compound	method	distance to the nearest Zn atom (at the easiest hop's saddle) [Å]	height above the clean surface's outermost atom (at the easiest hop's saddle) [Å]	Bader charge (at the easiest hop's saddle) [e]	magnitude of its Hirshfeld spin moment (at the easiest hop's saddle) [μB]
single F adatom on the Zn(0001) surface	r2SCAN+rVV10	2.08	1.68	-0.78	0.00